Calculated properties

With r2SCAN+rVV10, we obtain for a film of LiCl (100) on hexagonal MoTe₂ (0001) an ideal work of separation of 0.229 J/m^2, a shortest film–substrate distance of 3.57 Å and an interfacial dipole energy of 0.0773 eV.